First-principles data

With r2SCAN, we obtain for ordered ZnS<sub>0.6</sub>Te<sub>0.4</sub> (Imm2) a hole effective mass m<sub>h</sub>* harmonically averaged over directions of 0.395 m_0.
Calculations on Pb<sub>4</sub>Mg<sub>3</sub>Se<sub>2</sub>Te<sub>5</sub> (R3m) with AM05 yield a hole effective mass m<sub>h</sub>* harmonically averaged over directions of 0.931 m_0.
Calculations on Sr2ScAgO4 (P4/mmm) with PBEsol yield a hole effective mass m<sub>h</sub>* harmonically averaged over directions of 0.853 m_0, a polycrystalline shear modulus in the Voigt-Reuss-Hill approximation of 28.75 GPa, a VRH Young's modulus of 78.48 GPa, an elastic stiffness constant C<sub>11</sub> of 198.7 GPa and an elastic stiffness constant C<sub>12</sub> of 39.15 GPa.
Calculations on MgZrIrGa (F-43m) with r2SCAN yield a hole effective mass m<sub>h</sub>* harmonically averaged over directions of 0.528 m_0, a polycrystalline shear modulus in the Voigt-Reuss-Hill approximation of 55.11 GPa, a VRH Young's modulus of 147.4 GPa, an elastic stiffness constant C<sub>11</sub> of 181.3 GPa and an elastic stiffness constant C<sub>12</sub> of 136.7 GPa.
With mBEEF, we obtain for Cs<sub>2</sub>Ca<sub>2</sub>AsBi (P4mm) a hole effective mass m<sub>h</sub>* harmonically averaged over directions of 1.392 m_0.
Calculations on AuZrAsO5 (C2/c) with r2SCAN (remark: doubtful) yield a hole effective mass m<sub>h</sub>* harmonically averaged over directions of 1.983 m_0.
Calculations on ordered Cs<sub>2</sub>Si<sub>0.5</sub>Ge<sub>0.5</sub>S<sub>3</sub> (Cm) with r2SCAN (remark: doubtful) yield a hole effective mass m<sub>h</sub>* harmonically averaged over directions of 2.185 m_0.
Calculations on InGaAl3P5 (Imm2) with optB88-vdW yield a hole effective mass m<sub>h</sub>* harmonically averaged over directions of 0.300 m_0.